Crystal	Symmetry	Case	Theory	Remark	Result
Si(100)-(2×1), with one Cl on each dimer atom	-	surface Cl atom (bonded to Si, and to Al of the adsorbate; 0.2 Å below the adsorbate-free surface's top heavy atom) beside reacted AlHMe2 (split into CH4AlCl (with Cl from the slab, on Cl) and CH3 (on Si)), coverage 0.85 per nm²	PBEsol ΔSCF on r2SCAN+rVV10 geometries	its lab check passed, but had no case like this; other products may be lower	Cl 2p3/2 core ionization energy (relative to the vacuum level of the surface with no adsorbate, calibrated using one experimental peak) 205.04 eV
diffusion of the pair of substitutional Mn and a vacancy on Ru sites along the Σ5 (310)[001] symmetric tilt grain boundary in CsCl-type RuAl	-	-	r²SCAN	not checked against measurements	energy barrier to migration along [001] 1.56 eV
manganese on Mo sites in the tetragonal MoSi2(110) / Ta-terminated WC-type TaN(0001) coincidence interface	-	A = 0.71 nm² per solute, coincidence lattice of 4:9 surface meshes, azimuthal rotation 0.1°, TaN strained by 2.8% and 2.5%	RPBE	the same calculation in r2SCAN missed its lab check; an idealized interface, with no sites tried inside the TaN; the conductor would break within itself first	solute-induced change in the work of separation per solute atom in the Rice-Wang model, solute on the MoSi2 side after fracture (negative = embrittling) -0.15 eV
exit-channel complex of the gas-phase Co(CH2CHCH2)(CO)3 + SiCl4 → CoCl(CO)3 + SiCl3CH2CHCH2 ligand exchange	-	singlet state	ωB97X-V	-	distance between the Si and C atoms that become bonded in the reaction 1.86 Å; MBO(Si–C) for the bond formed during the reaction 1.11
O_i near the SiO2/Si-strained Si0.5Ge0.5(001) interface	-	d = 2.4 Å from interface 1 into a-SiO2, bonding: 2 Si (q = 0), 2 Si (q = -2)	HSE06	one site in one model; the defect moves or rebonds away from this site	total spin magnetic moment (q = 0) 0.00 Bohr magnetons; O–Si bond length, the shortest bond of the O atom, in charge state 0 1.614 Å; net atomic charge on the O atom from IAO population analysis, charge state 0 -0.93 e
H diffusion along the coincidence interface of Mo(110) with Ta-terminated WC-type TaN(0001)	-	matched at 15:14 surface cells, rotated by 0.4°, TaN strained by 1.4% and -0.7%	RPBE	the same calculation in r2SCAN missed its lab check; an idealized interface	Q along [-111] (formation + migration) 0.67 eV; Q along [1-12] (formation + migration) 0.67 eV; activation energy difference relative to bulk diffusion, along the easiest direction 0.51 eV; minimum Q_gb plus segregation energy, relative to lattice diffusion -0.25 eV
Hf(OH)3-OHf(OH)3 + 2 HF reaction (aqueous, Hf-O cleavage, HfO2 cluster model)	-	3 more waters included explicitly, 1 mol dm⁻³ etchant with its components already associated, metal first takes up the new ligand	ωB97M-V/SMD//B3LYP-D4	this method missed its lab check; the metal has fewer neighbors than in many solids, so may react far more easily than its film; the metal may hold too few waters; ωB97M-V's barriers on metals are below measured ones; forms with a further bridge, which can be much lower, were left out	ΔG‡ component at 25 °C from the electronic energy in vacuum 72.8 kJ/mol; ΔΔG‡_solv (continuum model, 25 °C) -9.6 kJ/mol; ΔZPVE term in ΔG‡ (25 °C) -3.2 kJ/mol; thermal enthalpy term in the activation free energy at 25 °C -1.0 kJ/mol; activation entropy term −TΔS‡ at 25 °C 1.7 kJ/mol
InAlP2 (P-4m2) with S on 3.12% of the P sites (6.8×10²⁰ cm⁻³)	-	ordered alloy, periodic array of neutral dopants, at the undoped r2SCAN lattice, no spin-orbit coupling	TASK on r2SCAN geometries	the same calculation in HSE06 missed its lab check; the band edge that is followed isn't the host's outermost in this method	theoretical doped-minus-undoped band gap difference using the host-like band edges -0.001 eV
the reaction Ti(CH3CH(CH3)O)4* + H* → Ti(CH3CH(CH3)O)3* + CH3CH(CH3)OH* on Si/Ti-terminated Ti5Si3(0001)	-	-	optB88-vdW//rev-vdW-DF2	this method puts whole depositions too far uphill; the program warned about an electronic state	ΔE of reaction with adsorbates at infinite separation 1.44 eV
a-GaZnO (Ga:Zn = 1:5)	-	Zn atom (bonded to 4 O; 2.35 Å from the defect) at interstitial H (charge -1; as a hydroxyl; nearest metals Zn at 2.3 Å, Zn at 2.5 Å, Zn at 2.8 Å, Zn at 3.0 Å and Zn at 3.4 Å)	HSE06 on r2SCAN geometries	such values missed their lab check; a learned potential made the glass; metals trap two of the electrons, and in HSE06 such forms are almost never as stable as charge +1; includes a lasting rearrangement of the glass	⁶⁷Zn quadrupole coupling constant (C_Q) 32.4 MHz
clean InP(110) surface	-	etch step *InCl + HCl(g) → *InCl-Cl + H (on 1 P), where Cl is shared with In (HCl splitting its H-Cl bond; once the site has reacted with 1 HCl), in-plane supercell area: 1.47 nm2	r2SCAN+rVV10	the saddle covers only a later part of the step	ZPE(TS) − ZPE(IS), with IS the start of the reaction path 0.00 eV; zero-point energy correction to the transition-state energy, relative to the separated reactants 0.06 eV
monoclinic HfO2	P21/c	C on O's site next to Ti on Hf's site, charge +2, on the O site with 3 Hf at 2.04 to 2.14 Å, atom: O with 1 C at 1.50 Å, 2 Hf at 2.18 to 2.19 Å and 1 Ti at 2.32 Å, 1.5 Å from the defect	r2SCAN ΔSCF	such values missed their lab check	O 1s XPS chemical shift vs. the equivalent site in the defect-free crystal 1.83 eV; O 1s core-level binding energy shift relative to the average over O sites in the perfect crystal 1.58 eV; O 1s initial-state CLS vs. the equivalent site in defect-free bulk 1.96 eV; ΔE_B(O 1s) due to final-state effects (vs. the same site in the pristine host) -0.13 eV
the reaction AlH(CH3)2* → AlH(CH3)* + CH3* on Al-terminated γ-TiAl(110) precovered with 7.3 Br per nm²	-	1.37 nm² cell	rev-vdW-DF2	the layer has a lower arrangement that the search missed; the surface itself rearranges; the layer rearranges into a lower form than its reference; may include a further rebuilding of the surface; the barrier may be too low, as DFT didn't follow the whole path	stretched Al-C bond length in the TS geometry (bond breaking) 2.67 Å; ν‡ (magnitude of the imaginary frequency, fixed slab) 75 cm⁻¹; net Bader charge on the adsorbate in the activated complex -0.65 e; ZPE difference between transition state and initial state 0.02 eV
dissociation of adsorbed PH3 into adsorbed PH2 and H on Rh(100)	-	-	optB88-vdW//rev-vdW-DF2	not checked against measurements	ΔE of reaction with adsorbates at infinite separation -0.82 eV
oxidation of the Si–H bond in the SiGe cluster model SiH2(GeH3)–H by ClO⁻ in water	-	with 3 extra water molecules treated explicitly, 1 mol L⁻¹ etchant, oxidation via a multistep mechanism	ωB97M-V/SMD//B3LYP-D4	this method missed its lab check; only the oxidant's O transfer was searched, and its Cl transfer may be much faster	ΔG‡ component at 25 °C from the electronic energy in vacuum -6.5 kJ/mol; ΔΔG‡_solv (continuum model, 25 °C) 51.7 kJ/mol; ΔZPVE term in ΔG‡ (25 °C) 1.9 kJ/mol; thermal enthalpy term in the activation free energy at 25 °C 1.6 kJ/mol; activation entropy term −TΔS‡ at 25 °C 44.7 kJ/mol
H2/In0.5Ga0.5As(110) adsorption system with a bare substrate	-	molecularly adsorbed at 0.69 per nm²	r2SCAN+rVV10	the alloy is an ordered stand-in	Q_Bader(adsorbate), net -0.01 e; adsorption-induced vacuum level shift -0.05 eV